First-principles data

r²SCAN gives Ca3SiO4I2 (space group P-1, triclinic) a theoretical density of 3.49 g/cm^3 and a cohesive energy (E_coh) of 5.33 eV per atom.
r²SCAN predicts that SrLaH5 (space group P4/mmm, tetragonal) has a theoretical density of 4.10 g/cm^3, a ΔE vs. competing phases of 57 meV per atom, a cohesive energy (E_coh) of 3.11 eV per atom and a Fermi-level density of states of 0.02 per eV per atom.
r²SCAN gives Ni2In2Ga (space group P-3m1, trigonal) a theoretical density of 8.56 g/cm^3, a ΔE vs. competing phases of 8 meV per atom, a cohesive energy (E_coh) of 3.67 eV per atom and a Fermi-level density of states of 0.28 per eV per atom.
r²SCAN gives Na4BaO3 (space group R3, rhombohedral) a theoretical density of 3.72 g/cm^3 and a cohesive energy (E_coh) of 3.51 eV per atom.